Computed values

Crystal, Space group, System, Theory, Remark, Result
CGe3Ta8, No. 89, -, MACE-MPA-0 (machine-learned potential), -, C44 96.81 GPa; ν_VRH 0.317; vL (polycrystal) 4.881 km/s; vt (polycrystal) 2.525 km/s; θD from the mean sound velocity 333.9 K
AlBInP3, No. 8, -, HSE06 hybrid DFT, -, theoretical energy band gap 1.29 eV
N2NbV, No. 25, 1/1 superlattice, PET-MAD-S 1.6 (machine-learned potential), -, E_form -1.32 eV/atom
Na2InSbI6, R3, -, r2SCAN+D3(BJ), -, theoretical energy band gap 1.31 eV
BeHg3TeS3, R3m, -, HSE06 hybrid DFT, without LO-TO splitting, highest phonon wavenumber at q = 0 (without LO–TO splitting) 499 cm-1
AlNiSc, No. 189, -, PET-OMat-S (machine-learned potential), -, Hill shear modulus 44.44 GPa; aggregate Young's modulus Y (VRH) 116.9 GPa; C11 161.8 GPa; C12 71.19 GPa; C13 91.97 GPa; C33 121.1 GPa
PbBi2ZrO6, R3, -, AM05, -, theoretical smallest direct gap 2.571 eV
B2C2Mg, No. 58, -, PET-MAD-S 1.6 (machine-learned potential), -, mean κ_lat (T = 300 K) 44.28 W/m-K; directionally averaged lattice thermal conductivity at 300 K without isotope scattering 50.80 W/m-K
C4N6, No. 64, pressure: 4 GPa, rVV10, without LO-TO splitting, highest phonon wavenumber at q = 0 (without LO–TO splitting) 2283 cm-1
YRuO3, Pnma, +1.6% biaxial strain in the (010) plane, MACE-MPA-0 (machine-learned potential), -, minimum optical phonon frequency ω_min at the Γ point (imaginary modes negative) 65.44 cm-1
IrMnNiSn, No. 47, -, DFT (PBEsol), -, ν_VRH 0.309; vL (polycrystal) 4.957 km/s; vt (polycrystal) 2.606 km/s; θD from the mean sound velocity 357.6 K
Ba2AuP, R3m, -, DFT (PBEsol), -, average volume per atom 34.8 Å^3/atom